amorphous InGaZnO4 of low density (5.53 g/cm³), O atom (bonded to 2 In and 1 Ga; 2.93 Å from the defect) at an O vacancy (charge 0; the missing O was bonded to 1 In, 1 Ga and 1 Zn; nearest metals Zn at 1.4 Å, Ga at 1.7 Å, In at 1.9 Å, Zn at 2.8 Å and Zn at 3.4 Å) by DFT-r2SCAN (remark: not checked against measurements; a learned potential made the glass; with the core hole its sign may differ) => O 1s XPS binding energy shift (initial-state approximation) referenced to the mean of all O sites in the defect-free film -0.23 eV, initial-state chemical shift of the O 1s XPS binding energy from the same atom's defect-free value 0.14 eV